Calculations on KCo2As2 (I4/mmm, no. 139) with r²SCAN+rVV10 yield a current spin polarization (I_maj − I_min)/(I_maj + I_min) of 0.0 %, a √⟨v_F²⟩ of 4.60 10⁵ m/s, a minimum directional plasma frequency of 1.52 eV, a product of bulk resistivity and electron mean free path of 23.0 10⁻¹⁶ Ω m², a resistivity × electron MFP, best axis of 16.6 10⁻¹⁶ Ω m² and a worst-axis ρλ product of 101.2 10⁻¹⁶ Ω m². Calculations on K2Cd3Br8 (R-3m, no. 166) with HSE yield a computed E_gap of 4.19 eV. With r²SCAN+rVV10, we obtain for HfZrIr (Fmmm) a net magnetization of 0.00 μB/atom. With r²SCAN, we obtain for C14 CrBe2 a net magnetization of 0.00 μB/atom. Calculations on K2W4O13 (dipotassium tetratungstate) (P6, no. 168) with r²SCAN yield an e_33,max of 5.34 C m⁻², a maximum longitudinal piezoelectric coefficient d_33 of 46.5 pC/N, a piezoelectric voltage coefficient g_33 along the direction of its maximum of 107.3 mV m/N, a highest piezoelectric charge constant in shear of 49.1 pC/N, a piezoelectric d coefficient for hydrostatic loading of 10.4 pC/N and a maximum thickness-extensional electromechanical coupling k_t² of 50.7 %. With evGW0, we obtain for ScTeBr (Pmmn, no. 59) a computed E_gap of 1.82 eV. With r²SCAN+rVV10, we obtain for K2BaO2 (P-3m1, no. 164) a net magnetization of 0.00 μB/atom. Calculations on Zn3S4 (C2/c, no. 15) with r²SCAN yield a net magnetization of 0.00 μB/atom.